Calculated properties

scalar-relativistic r2SCAN predicts that a neutral Ar atom interacting with a neutral Sb atom in vacuum (lowest of the calculated electronic states) has an energy of the next electron configuration found above the lowest (0.9 Å apart) of 0.20 eV, an energy of the next electron configuration found above the lowest (2.2 Å apart) of 0.74 eV, an energy of the next electron configuration found above the lowest (2.4 Å apart) of 0.02 eV, an energy of the next electron configuration found above the lowest (2.6 Å apart) of 0.53 eV and an energy of the next electron configuration found above the lowest (2.8 Å apart) of 0.93 eV. rev-vdW-DF2 on r2SCAN+rVV10 geometries gives the reaction Si-O + H2O → Si-OH + H-O of one molecule with one Si-O bond in OSG network (SiCOH) of composition Si$_{30}$C$_{10}$O$_{55}$H$_{30}$ with a third as many CH3 groups as silicon atoms (for a single site chosen for its low-energy product, bond length 1.63 Å, the Si under attack bound to 3 O and 1 C and the departing O to 2 Si at 151° to that bond) (remark: not checked against measurements; the glass is a bond-switching model) an energy of the molecule beside the bond before it reacts (relative to the free gas and the empty glass) of 0.10 eV. HSE06 on r2SCAN geometries predicts that an O atom (bonded to 1 In and 2 Ga; 3.35 Å from the defect) at interstitial H (charge -1; as a hydroxyl; nearest metals Ga at 2.6 Å, In at 2.7 Å, In at 2.8 Å, In at 2.9 Å and Zn at 2.9 Å) in a-In–Ga–Zn–O with cation ratio In:Ga:Zn = 1:4:1 (remark: such values missed their lab check; a learned potential made the glass; metals trap two of the electrons, and in HSE06 such forms are almost never as stable as charge +1; includes a lasting rearrangement of the glass) has a quadrupole coupling C_Q of ¹⁷O of 5.03 MHz. GGA-PBEsol predicts that Dy-doped wurtzite AlN with Dy on 16.7% of cation sites (zero stress, one Al$_{40}$Dy$_{8}$N$_{48}$ special quasirandom structure (SQS), single-domain) (remark: not checked against measurements) has a piezoelectric constant e33 of 1.81 C/m², a piezoelectric constant e31 of -0.74 C/m², a piezoelectric constant e15 of -0.39 C/m² and a piezoelectric constant e31,f of a clamped film of -1.52 C/m².